Crystal & System & Method & Remark & Core-level C 1s binding-energy shift (relative to C bonded to 3 H and C in gaseous tBuCOOH) [eV] & Initial-state part of the C 1s shift (relative to C bonded to 3 H and C in gaseous tBuCOOH) [eV] & Final-state (screening) part of the C 1s shift (relative to C bonded to 3 H and C in gaseous tBuCOOH) [eV] \\
\hline
amorphous SiO$_2$ with a surface OH density of 4.1 nm⁻² & C atom (in a molecule with no bond to the surface; bonded to 3 H and C; one of 3 alike) of intact adsorbed tBuCOOH, θ = 0.69 nm⁻² & r²SCAN ΔSCF on r²SCAN+rVV10 geometries & not checked against measurements; one small patch, and a learned potential made the glass; the surface is metastable, as it has a lower form & -0.58 & 0.09 & -0.67 \\